Computed values

[DFT (r2SCAN)] MnFe3PtPd (Pmm2, No. 25) (remark: doubtful): orbital magnetic moment of the most magnetic element = 0.048 Bohr magnetons
[DFT (LDA)] Hf5Mn4Cu (P4/mmm, No. 123): orbital magnetic moment of the most magnetic element = 0.003 Bohr magnetons, ν (Hill average) = 0.359, longitudinal sound speed in the polycrystalline material = 4.324 km s⁻¹, transverse elastic wave velocity in the polycrystal = 2.027 km s⁻¹, Debye temperature derived from elastic moduli = 275.9 K
[DFT (LDA)] IrCo3 (Imm2, No. 44): orbital magnetic moment of the most magnetic element = 0.064 Bohr magnetons
[WC] TiCrIrZn (F-43m, No. 216), -3% uniaxial deformation along [001], cell otherwise fixed: orbital magnetic moment of the most magnetic element = 0.043 Bohr magnetons
[DFT (PBEsol)] MnCoFe2 (P4/mmm, No. 123), +0.75% [001] uniaxial strain: orbital magnetic moment of the most magnetic element = 0.049 Bohr magnetons, elastic strain energy = 0.286 meV atom⁻¹, uniaxial stress (tension positive) = 1.107 GPa
[DFT (LDA)] TiOsFeAl (F-43m, No. 216): orbital magnetic moment of the most magnetic element = 0.055 Bohr magnetons
[DFT (PBEsol)] FeNi2Ga (P4/mmm), at 2.5 GPa: orbital magnetic moment of the most magnetic element = 0.085 Bohr magnetons
[DFT (PBEsol)] VMnCoNi (Pmmm, No. 47) (remark: doubtful): orbital magnetic moment of the most magnetic element = 0.014 Bohr magnetons, arithmetic mean of the Voigt and Reuss shear moduli = 124.1 GPa, E_VRH = 314.2 GPa, ν (Hill average) = 0.266, longitudinal sound speed in the polycrystalline material = 6.744 km s⁻¹, transverse elastic wave velocity in the polycrystal = 3.806 km s⁻¹
[DFT (PBEsol)] CrC2 (P6/mmm, No. 191) (remark: not the ground state): orbital magnetic moment of the most magnetic element = -0.004 Bohr magnetons
[DFT (PBEsol)] MnPdNiGa (I-4m2, No. 119), ε_biax = +2% in the (001) plane: orbital magnetic moment of the most magnetic element = 0.025 Bohr magnetons, elastic strain energy = 5.132 meV atom⁻¹, half-trace of the in-plane stress tensor (compression negative) = 2.669 GPa
[DFT (PBEsol)] MnFeRhGe (F-43m), -2.4% biaxial strain in the (111) plane: orbital magnetic moment of the most magnetic element = 0.027 Bohr magnetons, elastic strain energy = 19.73 meV atom⁻¹, half-trace of the in-plane stress tensor (compression negative) = -10.86 GPa
[rVV10] NbRh2Fe (P4/mmm): orbital magnetic moment of the most magnetic element = 0.080 Bohr magnetons
[DFT (LDA)] TaMnPd2 (I4/mmm, No. 139) (remark: not the ground state): orbital magnetic moment of the most magnetic element = 0.014 Bohr magnetons
[DFT (LDA)] Fe2CoPtNi2 (P4mm, No. 99): orbital magnetic moment of the most magnetic element = 0.065 Bohr magnetons, ν (Hill average) = 0.315, longitudinal sound speed in the polycrystalline material = 5.690 km s⁻¹, transverse elastic wave velocity in the polycrystal = 2.955 km s⁻¹, Debye temperature derived from elastic moduli = 439.7 K
[DFT (PBEsol)] CoCu2 (P-3m1, No. 164), ε_biax = -3% in the (0001) plane: orbital magnetic moment of the most magnetic element = 0.053 Bohr magnetons, elastic strain energy = 27.90 meV atom⁻¹, half-trace of the in-plane stress tensor (compression negative) = -14.30 GPa
[DFT (PBEsol)] L21 TaCo2Al, ε_biax = +2% in the (110) plane: orbital magnetic moment of the most magnetic element = 0.055 Bohr magnetons, half-trace of the in-plane stress tensor (compression negative) = 7.492 GPa